First-principles data

[r²SCAN] Mg2Zn2SSe3 (P-421m), 2 + 2 superlattice: CBM effective mass = 0.19 m0
[GGA-PBEsol] Sc2C3N6 (#12): CBM effective mass = 0.81 m0
[mBJ] Mg2SiGeO6 (#12), 1/1 SL: CBM effective mass = 0.42 m0
[r2SCAN+rVV10] NiPtO4 (#164), 3/3 SL: CBM effective mass = 1.23 m0
[r²SCAN] Eu2Li2Te2HF (#11), 2/2 SL: CBM effective mass = 0.54 m0
[rSCAN] MgHgCd2Se4 (I-4), 1 + 1 superlattice: CBM effective mass = 0.11 m0
[HSE] FrKAgAuTe2 (#164), 2/2 SL (remark: doubtful: the gap is so narrow that the bands may be inverted): CBM effective mass = 0.02 m0
[r²SCAN] K2Al2SeS3 (#8) (remark: doubtful): CBM effective mass = 0.41 m0